Computed values

When GaRhMo<sub>3</sub>V<sub>3</sub> [R3] ((1+1) SL) is calculated with PET-OMat-S (machine-learned potential), the B<sub>0</sub> is 208 GPa.